DFT results

DFT-HSE06 run on Li2CdSnS4 (I-42m, tetragonal), +3% (001) biaxial strain finished: calculated smallest valence-to-conduction band gap at the same k-point = 2.728 eV [measured: unstrained Li2CdSnS4 (Pmn21): optical gap = 3.26 eV (diffuse-reflectance spectroscopy)]
DFT-PBEsol run on alpha-titanium finished: ρ0λ within the basal plane = 12.40 10⁻¹⁶ Ω m², ρ0 × λ (∥ c) = 9.699 10⁻¹⁶ Ω m²
DFT-PBEsol run on Pt7Cu (Fm-3m) finished: room-temperature resistivity = 8.3 μΩ cm
DFT-r2SCAN run on Ru3Co2Al5 (P2/m) finished: electron-phonon coupling constant λ = 0.267, electronic mean free path at room temperature = 11.97 nm
GFN1-xTB (tight binding) run on Ga3AlSbAs3 (P3m1, trigonal) finished: min. optical phonon freq. at Γ (imag. as negative) = 27.42 1/cm
optB88-vdW run on SnGe3S2Se6 (Pm, monoclinic) finished: cell volume per atom = 23.9 Å³/atom
DFT-r2SCAN run on hexagonal MnCoGe (P6_3/mmc, hexagonal), +2.4% (10-10) biaxial strain finished: net spin moment = 1.47 Bohr magnetons per atom [measured: unstrained MnCoGe (Ni2In type, P63/mmc): saturation moment per atom = 0.92 μB (approximate)]
OFR2 run on VNi2Al3 (P4/mmm, tetragonal) finished: DOS near EF (about ±0.2 eV) = 0.445 states/eV per atom
DFT-PBEsol run on Cd5OTe4 (I-4m2, tetragonal) finished: harmonic mean of the directional hole effective masses = 0.692 m₀, Hill-averaged shear modulus GH = 11.49 GPa, E_Hill = 31.95 GPa, elastic stiffness coefficient c11 = 75.78 GPa, elastic stiffness coefficient c12 = 39.51 GPa
GW (G0W0 from HSE06) run on AlB2N3 (I-4m2, tetragonal) finished: calculated smallest valence-to-conduction band gap at the same k-point = 5.600 eV
PET-OMAD-S (machine-learned potential) run on In2Ga2As3Sb (P3m1), -1.6% uniaxial strain along [1-100] finished: cell volume per atom = 26.7 Å³/atom
DFT-HSE06 run on Ba3Sr3P3ICl2 (Cm, monoclinic), -2.4% (001) biaxial strain finished: min. optical phonon freq. at Γ (imag. as negative) = 57.24 1/cm